Simulation summary

RPBE//rev-vdW-DF2 gives the reaction Mo(CH2CHCH2)Cp(CO)2* → Mo(CH2CHCH2)Cp(CO)* + CO* on Mo(111) an Ea from the adsorbed reactant of 0.66 eV and a transition-state level on the energy profile, with the gas-phase reactant as zero of -1.39 eV.